Calculated properties

| Crystal | Space group | Functional | Main peak of electron energy loss by TDDFT [eV] |
|---|---|---|---|
| Ni3SnSi2 | Cmc2_1 | time-dependent LDA | 19.2 |